{"compound": "β-Si3N4", "space_group": "P63/m", "system": "C on Si's site next to C on Si's site, charge +1, spin 1/2, about Cs symmetry, nucleus: Si with 4 N at 1.72 to 1.76 Å, 3.11 Å from the atom with the most spin, mean of 2 alike", "method": "PBEsol on HSE06 geometries", "remark": "the isotropic part lacks core polarization", "²⁹Si isotropic hyperfine coupling constant [MHz]": 3.48, "A_dip(²⁹Si) (A∥ = A_iso + 2A_dip) [MHz]": -0.56}
{"compound": "non-crystalline SiO2 with 4.1 surface OH groups per square nanometer", "system": "reaction O-H* + HfCp(NMe2)3 → O-Hf(C5H5)(NMe2)2* + HNMe2 (HfCp(NMe2)3 = (cyclopentadienyl)tris(dimethylamido)hafnium) at a full inhibitor layer of 2,2,6,6-tetramethyl-3,5-heptanedione (enol) (bound by Hthd + OH* → C11H19O2* + H2O; 1.4 per nm²), 1.45 nm² surface unit cell, gas-phase pressure of 10 Pa", "method": "transition-state theory on optB88-vdW//r²SCAN+rVV10", "remark": "not checked against measurements; one patch of a glass that a learned potential made; the reference layer relaxed to a lower form; the slab has a lower form; with estimated vibrations", "common logarithm of the net per-site reaction rate in s⁻¹ at 150 °C, competition from other reactions ignored": -8.9, "common logarithm of the net per-site reaction rate in s⁻¹ at 250 °C, competition from other reactions ignored": -8.3, "common logarithm of the net per-site reaction rate in s⁻¹ at 350 °C, competition from other reactions ignored": -7.8}
{"compound": "tetragonal CuAl2", "space_group": "No. 140", "system": "randomly located carbon interstitial defects (C_i), defect-to-lattice-site ratio 6.2:100", "method": "r²SCAN on PBEsol geometries", "electronic density of states at the Fermi energy, N(E_F) [states/(eV atom)]": 0.27}
{"compound": "amorphous InGaZnO4 quenched at 270 K/ps", "system": "O atom (bonded to 2 In and 2 Ga; 2.64 Å from the defect) at an O vacancy (charge 0; the missing O was bonded to 2 In and 1 Ga; nearest metals In at 1.7 Å, In at 2.1 Å, Ga at 2.4 Å, Ga at 3.1 Å and Ga at 3.4 Å)", "method": "HSE06 on r²SCAN geometries", "remark": "such values missed their lab check; a learned potential made the glass; the structure isn't a minimum in HSE06", "nuclear quadrupole coupling constant C_Q of ¹⁷O [MHz]": -2.63}
{"compound": "SiCl4 on H-terminated Si(111), all top-layer Si dangling bonds capped by H", "system": "not dissociated, surface concentration 0.87E14 cm-2", "method": "CCSD(T)-corrected RPA+rSE//r²SCAN+rVV10", "remark": "not checked against measurements", "adsorption energy, defined as E(adsorbate/surface) − E(surface) − E(free adsorbate) [eV]": -0.28}
{"compound": "SiH2(NMe2)2 adsorbed on bare monoclinic HfO2(-111)", "system": "not dissociated, surface concentration 0.76E14 cm-2", "method": "r²SCAN+rVV10", "remark": "not checked against measurements", "adsorption energy, defined as E(adsorbate/surface) − E(surface) − E(free adsorbate) [eV]": -2.37}
{"compound": "ZrCp(NMe2)3 adsorbed on amorphous Al2O3 with 7.2 OH per nm²", "system": "coverage 0.45 per nm², reacted: ZrC11H24N3 (with H from the surface, on O)", "method": "HSE06-D3//r²SCAN+rVV10", "remark": "not checked against measurements; one small patch, and a learned potential made the glass; the surface is metastable, as it has a lower form; other products may be lower", "energy change on reactive adsorption of the gas-phase molecule (negative if exothermic) [eV]": -2.45}
{"compound": "S atom elimination from CrS2 upon gas-phase electron capture to leave the CrS⁻ anion", "method": "PBE0-D3(BJ)//ωB97X-D3(BJ)", "remark": "not checked against measurements", "0 K thermochemical threshold energy [eV]": 1.55}